Calculated properties

Compound & Case & Theory & Remark & Thermodynamic threshold (T = 0 K) [eV] \\
\hline
the gas-phase dissociative ionization e⁻ + Ir(hfac)(C2H4) → Ir(hfac)⁺ + C2H4 + 2 e⁻ & hfac: hexafluoroacetylacetonato & PBE0-D3(BJ)//ωB97X-D3(BJ) & not checked against measurements & 10.46 \\
gas-phase dissociative electron attachment e⁻ + SeMe(SMe) → SeMe + SMe⁻ & - & B2GP-PLYP-D3(BJ)//ωB97X-D3(BJ) & not checked against measurements & 0.61 \\
electron-impact dissociative attachment of C$_{6}$F$_{14}$ gas forming CF$_{3}$CF$_{2}$CF$_{2}$CF$_{2}$CF$_{2}$CF$_{2}$ and F⁻ & parent molecule: perfluorohexane & B2GP-PLYP-D3(BJ)//ωB97X-D3(BJ) & not checked against measurements & 1.81 \\
the gas-phase ion-pair formation e⁻ + Ru(allyl)Cl(CO)3 → RuCl(CO)3⁻ + allyl⁺ + e⁻ & - & B2GP-PLYP-D3(BJ)//ωB97X-D3(BJ) & not checked against measurements & 7.63 \\
gas-phase dissociative electron attachment e⁻ + Ir(MeCp) → Ir + MeCp⁻ & - & r2SCAN-D4//ωB97X-D3(BJ) & not checked against measurements; includes a large, rough spin-orbit shift & 1.49 \\
the gas-phase dissociative electron attachment e⁻ + Ti(NH2)2(NMe2) → Ti(NH2)(NMe2)⁻ + NH2 & - & CCSD(T)//ωB97X-D3(BJ) & not checked against measurements; spin-contaminated & 3.79 \\
dissociative attachment of a free electron to WFCl (gas phase, products WCl⁻ and F) & - & r2SCAN-D4//ωB97X-D3(BJ) & not checked against measurements; a ground state's spin is unsure & 4.38 \\
dissociative ionization of gas-phase ZrCl$_{4}$(OH$_{2}$) by electron impact to give ZrCl$_{3}$(OH$_{2}$)⁺ + Cl + 2e⁻ & - & r2SCAN-D4//ωB97X-D3(BJ) & not checked against measurements & 11.17 \\
reaction B(NH$_{3}$)(g) + e⁻ → B⁻(g) + NH$_{3}$(g) & - & PBE0-D3(BJ)//ωB97X-D3(BJ) & not checked against measurements; the neutral has a lower form & 0.28 \\
gas-phase ion-pair formation e⁻ + SnCl2(NMe2) → SnCl(NMe2)⁺ + Cl⁻ + e⁻ & - & ωB97M-V//ωB97X-D3(BJ) & not checked against measurements; a structure keeps a stray imaginary mode & 6.49 \\
gas-phase dissociative ionization e⁻ + NEtMe → NEt + CH3⁺ + 2 e⁻ & parent molecule: ethylmethylaminyl radical & ωB97M-V//ωB97X-D3(BJ) & not checked against measurements & 12.88 \\
the gas-phase dissociative ionization e⁻ + TaCl2(NH2) → TaCl2 + NH2⁺ + 2 e⁻ & - & ωB97M-V//ωB97X-D3(BJ) & not checked against measurements; a ground state's spin is unsure; spin-contaminated & 15.67 \\